{"formula": "a-In-Ga-O (cation ratio In:Ga = 1:2)", "case": "Ga atom (bonded to 4 O; to 5 O without the defect; 2.25 Å from the defect) at an O vacancy holding one H (charge -1; as H on metal; the missing O was bonded to 4 Ga; nearest metals Ga at 1.7 Å, Ga at 2.0 Å, Ga at 2.2 Å, Ga at 2.2 Å and Ga at 3.3 Å)", "xc": "HSE06 on r²SCAN geometries", "remark": "such values missed their lab check; a learned potential made the glass; it may ionize in a larger cell; metals trap two of the electrons, and in HSE06 such forms are almost never as stable as charge +1", "⁷¹Ga quadrupole coupling constant (C_Q) [MHz]": 19.8}
{"formula": "Al(C2H5)2(acac) fragment on mixed-terminated (Al/Rh) RhAl(110)", "case": "acac: acetylacetonate", "xc": "r²SCAN+rVV10//rev-vdW-DF2", "remark": "the same calculation in rev-vdW-DF2 missed its lab check", "adsorption energy ΔE_ads (exothermic negative) [eV]": -1.99, "formation energy referenced to solid Al and gas-phase CH4, H2O and H2 [eV]": 5.16}
{"formula": "clean amorphous InGaZnO4 surface", "case": "C atom (bonded to 2 H, C and Zn) of intact adsorbed ZnEt2, adsorbate coverage of 0.86 per nm²", "xc": "PBEsol ΔSCF on r²SCAN+rVV10 geometries", "remark": "not checked against measurements; one small patch, and a learned potential made the glass; at best metastable, as a reacted form is lower", "core-level C 1s binding-energy shift (relative to C bonded to 2 H, C and Zn in gaseous ZnEt2) [eV]": -0.23}
{"formula": "gallium nitride", "case": "interstitial nitrogen (N_i), net spin moment: 2 μB for charge +1, 1 μB for charge 0", "xc": "r²SCAN + one-dimensional multiphonon theory with HSE06 coupling", "remark": "from an extrapolated curve; depends on where the coupling is taken; such values missed their lab check badly, and real capture can be far faster", "hole trapping cross-section at room temperature, direct multiphonon mechanism, trap charge 0 before capture [cm²]": 1.4e-16}
{"formula": "silicon", "case": "magnesium at an interstitial site (Mg_i), charge state +2, free-carrier scattering neglected, defect concentration 1 × 10²⁰ cm⁻³", "xc": "r²SCAN + T-matrix and Boltzmann transport", "remark": "this method missed its lab check on dopants that give free carriers", "lattice thermal conductivity κ_L at room temperature with the defect modeled as a massless force-constant perturbation [W m-1 K-1]": 123}
{"formula": "gas-phase reaction GaH2(vinyl) → GaH + C2H4", "xc": "CCSD(T)//PBE0-D3(BJ)", "remark": "not checked against measurements", "reaction enthalpy at 298 K [kJ mol⁻¹]": 55.5}
{"formula": "m-zirconia", "case": "ruthenium substitutional on zirconium (Ru_Zr), net spin moment: 1 μB for charge -1, 0 μB for charge -2", "xc": "r2SCAN", "remark": "the host also self-traps holes; such energies were too low in their lab check", "vertical transition energy for radiative hole capture, initial charge state -2 [eV]": 2.42, "vertical photoionization energy for hole emission from charge state -1 [eV]": 4.08}
{"formula": "a-Ga-Zn-O (cation ratio Ga:Zn = 1:1)", "case": "O atom (bonded to 3 Ga at 1.84 to 2.01 Å), non-defective cell, melt-quench realization 2", "xc": "HSE06 on r²SCAN geometries", "remark": "such values missed their lab check; a learned potential made the glass", "C_Q (e²qQ/h) of ¹⁷O [MHz]": 6.12}
{"formula": "clean Cu(111)", "case": "reaction Hf(OiPr)4 → C12H27HfO4* + H* (by C-H scission; Hf(OiPr)4 = tetraisopropoxohafnium) at a full inhibitor layer of aniline (bound by aniline → C6H6N* + ½ H2; 5.4 per nm²), less one molecule per cell,, 1.48 nm² of surface per supercell", "xc": "optB88-vdW//r²SCAN+rVV10", "remark": "not checked against measurements", "ΔE‡ relative to the separated reactants [eV]": 0.77, "reaction barrier from the adsorbed state [eV]": 1.97, "TS energy on the inhibited surface relative to that on the uninhibited surface, each at its best site [eV]": 1.47, "reaction energy from the separated reactants to the adsorbed products [eV]": 0.38}
{"formula": "amorphous HfO2 with 6.7 F/nm²", "case": "reaction Hf(C2H5)* + F* + C2H6(g) → Hf(C2H5)2* + HF(g) at a top Hf atom (originally bonded to 5 F and 1 O), periodic surface cell, 1.19 nm² in area", "xc": "r²SCAN+rVV10", "remark": "not checked against measurements; a state may be metastable; one patch of a glass that a learned potential made; the surface is metastable, as it has a lower form", "ΔE_uptake of the ligand [eV]": 2.71}
{"formula": "Ti(CH3NCH2)(N(CH3)2) adsorbed on N/Ti-terminated TiN(100)", "xc": "r²SCAN+rVV10//rev-vdW-DF2", "remark": "the same calculation in rev-vdW-DF2 missed its lab check", "formation energy referenced to solid Ti and gas-phase CH4, NH3 and H2 [eV]": 2.25}
{"formula": "breakup of a C6 chain into 2 CCC units (all species adsorbed) on the (0001) face of ruthenium", "case": "chain-C6: a chain of bare carbon atoms", "xc": "harmonic transition-state theory on rev-vdW-DF2", "remark": "this method missed its lab check on barriers", "log10 of the forward rate coefficient in s⁻¹ at 200 °C": -0.3, "log10 of the forward rate coefficient in s⁻¹ at 300 °C": 1.8, "log10 of the forward rate coefficient in s⁻¹ at 400 °C": 3.3, "log10 of the reverse rate coefficient in s⁻¹ per surface site at 300 °C, for unit coverages of the reacting species": -1.0}
{"formula": "cubic Al2Lu", "sg": "Fd-3m", "case": "interstitial lutetium (Lu_i)", "xc": "PBEsol", "remark": "not checked against measurements; its lowest form is Lu on Al's site plus Al interstitial", "effective defect formation energy in the stoichiometric compound at 300 °C [eV]": 4.59, "binding energy of the complex (positive if bound) for Lu on Al's site and Al interstitial [eV]": 0.73}
{"formula": "wurtzite GaN co-doped with Ca (4.17% of cation sites) and Ti (4.17% of cation sites)", "case": "fully relaxed, single Ga44Ca2Ti2N48 SQS", "xc": "r²SCAN+rVV10", "cell volume per cation [Å3]": 23.13, "c/a axial ratio": 1.620, "internal parameter u averaged over the cell": 0.3778}
{"formula": "hexagonal titanium", "sg": "P6_3/mmc", "xc": "PBEsol", "remark": "in r2SCAN the structure is unstable, or nearly so, even before it's strained", "lattice constant a [Å]": 2.902, "c-axis length [Å]": 4.590}
{"formula": "third transition state in the aqueous cleavage of the Si-O bond of Si(OH)2-O in the ring Si(OH)2O(SiH2O)3 (a cluster model of SiO2) by H3PO4", "case": "3 further explicit waters, etchant at 1 mol/L, associative path; at this point: Si-O breaks", "xc": "B3LYP-D4/C-PCM", "silicon–oxygen separation along the bond to the leaving group [Å]": 2.217, "imaginary-mode frequency ν_i (magnitude) [1/cm]": 86}
{"formula": "aluminum nitride", "case": "rhenium substitutional on aluminum (Re_Al), net charge: +2, number of unpaired electrons: 2", "xc": "r2SCAN", "Re–N interatomic distance (3 closest N neighbours) [Å]": 1.92, "radial force constant k_r between Re and each of its 3 nearest N neighbours [eV/Å²]": 18.0, "distance between Re and its 4th closest N neighbour [Å]": 1.98, "bond-stretching force constant k between Re and its 4th closest N atom [eV/Å²]": 13.1}
{"formula": "ferroelectric Pca2_1 Hf0.5Zr0.5O2(001) film sandwiched between Mo(110) electrodes under short-circuit conditions", "case": "8 cation layers thick, ordered alloy, bcc Mo strained to match the film, abrupt single-domain model, polarization referenced to cubic fluorite, 1/2 H added per outermost cation at the top interface", "xc": "r²SCAN+rVV10", "remark": "not checked against measurements", "difference in electron barrier height averaged over both contacts (upward minus downward polarisation) [eV]": 0.27, "ΔE (P_up state minus P_down state) [J/m2]": -0.20, "first-order estimate of the voltage applied to the top electrode for equal stability of both polarities [V]": 0.18}
{"formula": "O_i near the a-HfO2/a-InGaZnO4 interface", "case": "inside the amorphous HfO2 film, 3.9 Å off interface 1, +2 state bonded to 3 hafnium and 1 oxygen, -2 state bonded to 3 hafnium", "xc": "HISS", "remark": "one site in one model; a metastable level in HSE06; not converged with the cell's size; the same calculation in HSE06 missed its lab check", "E(+1/0) − E_V, with E_V of amorphous InGaZnO4 [eV]": 2.42}
{"formula": "zinc-blende SiGe", "sg": "F-43m", "case": "vacancy of Si, an ordered alloy, charge +1, spin 1/2, about C3v symmetry, nucleus: Si with 4 Ge at 2.40 to 2.41 Å, 9.82 Å from the atom with the most spin, mean of 3 alike", "xc": "PBEsol on HSE06 geometries", "remark": "sensitive to the k-mesh", "local spin population from Voronoi analysis [electrons]": 0.006}
{"formula": "hydrogenated amorphous silicon carbonitride (a-SiCN:H, 39 at.% H, Si36N22C28H54 cell)", "case": "one Kr atom, at rest in the deepest energy well of a single cell, centered 2.71 Å from the closest atom of the undisturbed matrix, with a closest contact of 2.75 Å between Kr and H", "xc": "r²SCAN+rVV10", "remark": "the glass is a bond-switching model", "net atomic charge on Kr (Bader) [e]": 0.00, "max. glass-atom displacement [Å]": 0.07, "strain energy stored in the glass [eV]": 0.01}
{"formula": "coincidence interface of Al(111) with Ti(0001)", "case": "13:12 lattice match, 16.1° rotation, strains of 0.2% and 0.2% in Ti", "xc": "RPBE", "remark": "the same calculation in r2SCAN missed its lab check; an idealized interface; a lower structure may exist; its electronic or magnetic state is unsure; the misfit has moved into the conductor", "work of separation, with each side retaining its own interfacial atoms [J/m2]": 3.15}
{"formula": "cubic zirconium nitride", "sg": "Fm-3m", "case": "fluorine at an interstitial site (F_i), p(HF) = p(H2) = 1 bar, assuming no compound formation", "xc": "RPBE on rescaled r²SCAN geometries", "remark": "not checked against measurements", "log10 of the fluorine solubility (atoms per host atom) at 100 °C": -47.7, "log10 of the fluorine solubility (atoms per host atom) at 400 °C": -28.8, "log10 of the fluorine solubility (atoms per host atom) at 800 °C": -19.9}
{"formula": "scission of surface-bound CH3N(C)CH2CH2NCH into surface-bound CH3N(C)CH2CH2N and CH on the Al/Ni termination of NiAl(110)", "xc": "rev-vdW-DF2", "stretched N-C bond length in the TS geometry (bond breaking) [Å]": 1.88, "ν‡ (magnitude of the imaginary frequency, fixed slab) [1/cm]": 440, "net Bader charge of the adsorbate at the transition state [e]": -2.48, "ZPE(TS) − ZPE(reactant state) [eV]": -0.06}